SrAlGaSe₄ (Ama2, #40) (keeping the BaAlGaSe₄ lattice) was studied in r2SCAN, where its average distance from each atom to its closest neighbor equals 2.549 angstrom and its mean distance d_avg of the 8 nearest atoms from the Sr site equals 3.394 angstrom.
Within r2SCAN, HfMo5Ge2 (P-4m2) is found to have a volume of 15.6 Å³/atom.
Within r2SCAN, Hf₃Ag₂AuZn₆ (Immm, #71) is found to have a volume of 16.3 Å³/atom.
LiMn2GaO4 (I-42m) was studied in HSE06 (remark: not the ground state), where its lowest zone-centre optic mode frequency (negative when imaginary) equals 165.1 cm⁻¹.
Within vdW-DF-cx, LaTi₂PdRh (I4mm, #107) is found to have a computed energy band gap of 0.00 eV.
ScGaN₂ (R3̄m, #166) was studied in HSE06, where its computed minimum vertical band gap equals 4.152 eV.
Within r2SCAN, Mo₂Ru (Cmme, #67) is found to have a volume of 15.0 Å³/atom.
MgBeSn₂P₂As₂ (P1, #1) was studied in LAK, where its formation energy equals -0.30 eV/atom.
Ag₃AuTe₂ (R32, #155) was studied in LDA (remark: doubtful: it includes the strain energy of another functional's geometry), where its formation energy equals 0.13 eV/atom.
YSH (P6₃/mmc, #194) ((112̄0) plane strained biaxially by -2%) was studied in SCAN0, where its computed minimum vertical band gap equals 3.768 eV, its E(ε) − E(0) equals 9.714 meV/atom and its mean in-plane stress σ∥ (positive = tensile) equals -4.885 GPa.
LaRhH₆ (R3̄m, #166) was studied in r2SCAN, where its formation energy equals -0.54 eV/atom.
Mo2SiGe3 (Cm) was studied in PBEsol (remark: doubtful: the average over energy may be far from the value at the Fermi level itself, and can even change the other way), where its near-Fermi-level density of states (DOS, window half-width ≈ 0.2 eV) equals 0.175 states/eV per atom.
Within PET-MAD-S 1.6 (machine-learned potential), SrBeSbH (P3m1, #156) (ε = +3% along [0001], all other strain components zero) is found to have a lowest zone-centre optic mode frequency (negative when imaginary) of 112.8 cm⁻¹.
Within optB86b-vdW, Sr₂Al₃ (Fdd2, #43) is found to have a near-Fermi-level density of states (DOS, window half-width ≈ 0.2 eV) of 0.594 states/eV per atom.
Ti4SnPN2 (P-6m2) was studied in r2SCAN, where its phonon-limited in-plane resistivity ρab at 300 K equals 24.35 uOhm cm, its c-axis ρe-ph at 300 K equals 85.88 uOhm cm, its λ equals 0.421 and its electron mean free path (EMFP) at 300 K equals 5.052 nm.
RhSi₂ (Fm3̄m, #225) was studied in HSE06, where its c44 equals 25.87 GPa, its ν (Hill average) equals 0.456, its isotropic aggregate VP equals 5.780 km s⁻¹, its shear sound speed (polycrystalline) equals 1.645 km s⁻¹ and its Debye temperature ΘD from the average sound velocity equals 227.5 K.
Within HSE06, Pt₂InGa (P4/mmm, #123) is found to have a computed energy band gap of 0.00 eV.
HfV₂Rh₉ (P3̄m1, #164) was studied in r2SCAN, where its lowest zone-centre optic mode frequency (negative when imaginary) equals 88.25 cm⁻¹.
Within HSE06, CaAs2 (P21/m) is found to have a volume of 23.1 Å³/atom.
Al₂In₂AsSb₃ (C2, #5) was studied in PBEsol, where its Vickers hardness HV from an empirical formula equals 3.981 GPa, its isotropic aggregate VP equals 4.158 km s⁻¹, its shear sound speed (polycrystalline) equals 2.294 km s⁻¹ and its Debye temperature ΘD from the average sound velocity equals 245.0 K.
Within PET-OMat-S (machine-learned potential), Au₂Ag₅ (C2/m, #12) is found to have a formation energy of -0.06 eV/atom.
Within PBEsol, Sr₂Zn₂O₂SeTe (P3m1, #156) is found to have a me* of 0.19 m_0.
YK₂BiSeS₃ (Pm, #6) was studied in r2SCAN+rVV10 (remark: doubtful), where its mh* (harmonic average over directions) equals 0.651 m_0.
Hf₃TaN (Pm3̄m, #221) was studied in r2SCAN (remark: without LO-TO splitting), where its maximum zone-center phonon frequency (no LO-TO splitting) equals 521 cm⁻¹.